Computed values

ordered TaAs0.5P0.5(11-20) in P-6m2, 6.6 Å thick film; revPBE (remark: doubtful); density of states within about 0.2 eV of the Fermi level 0.227 states/eV per atom
wurtzite BN(10-10), 4.4 Å thick film; non-SCC DFTB+LJ (tight binding); computed band gap 3.80 eV [observed: bulk BN (hexagonal, P63/mmc): band gap = 6.0 eV (direct)]
AlRu2Ta(110) in P4/mmm, 8.8 Å thick film; DFT-LDA; work function 4.94 eV
ZnSiPAs in R3m; DFT-LDA; lattice constant a 3.829 Å; lattice constant c 18.64 Å; density 4.197 g/cm³; mean distance to the nearest neighbour 2.263 Å; shortest distance between two atoms 2.173 Å
NbTa2K3O9 in P4/mmm, neutral Va_{O} defect (site 2 of 4), 30-atom supercell; GGA-PBEsol (remark: doubtful: the moment doesn't fit the electron count, so bands are partly filled on this k-mesh); net spin moment of the cell 0.886 μB; largest spin moment on one atom 0.060 μB
ZrTiCSe in R3m, neutral Zr interstitial, 28-atom cell, from the pure elements; RPBE (remark: doubtful: it includes the strain energy of another functional's geometry); formation energy 8.05 eV
In5AlAs6(010) in Cm, 6.4 Å thick film; GGA-PBE; ionization potential 4.90 eV
Zn2AuMn(110) in P4/mmm, 3.9 Å thick film; GGA-PBEsol; density of states within about 0.2 eV of the Fermi level 0.656 states/eV per atom; spin polarisation near the Fermi level -51.15 %; largest spin moment on one atom 3.534 μB
SiGe in C2/m, (001) surface, 6.7 Å film, hydrogen-capped; HSE06@PBE; electron affinity 3.20 eV
Ni2Fe3, film, in (0001) orientation,, ~8 Å slab cut parallel to {111} of the cubic parent structure, with Mo occupying the outermost Fe sites; WC (remark: doubtful); density of states within about 0.2 eV of the Fermi level 1.146 states/eV per atom; spin polarisation near the Fermi level -16.74 %; largest spin moment on one atom 2.397 μB
Ir2Ca2SO5 in Cm; GGA-PBE; volume 12.8 Å³/atom
NiCoMn2P2(010) in P21/m, 6.8 Å thick film; revPBE; magnetic moment 1.00 μB/atom
LuAsO4 in I41/amd, neutral Va_{Lu} defect, 48-atom supercell; r²SCAN; mean outward shift of the defect site's first shell of neighbours 0.089 Å; largest shift of a host atom 0.166 Å
alpha-Sn in Fd-3m; r²SCAN; Poisson's ratio (Hill average) 0.256; longitudinal speed of sound in a polycrystal 3.727 km/s; transverse speed of sound in a polycrystal 2.134 km/s; elastic Debye temperature 215.1 K [observed: Debye temperature = 210 K (gray); Sn (I41/amd): longitudinal speed of sound = 3320 m/s (298 K, rolled), transverse speed of sound = 1.67 km/s (293 K, isotropic solid); Sn (tetragonal, I41/amd): Poisson's ratio = 0.33 (298 K)]
HfZr2Ba3O9 in P-3m1, Sr_{Ba} defect (site 2 of 2), sublattice concentration 1/6; GGA-PBE; lattice constant a 5.951 Å; lattice constant c 7.286 Å; mean distance from the doped site to its 12 nearest neighbours 2.960 Å; change in volume per atom -0.629 %
NbTiBa2S6(10-10) in P-3m1, 11.7 Å thick film; GGA-PBEsol; work function 3.77 eV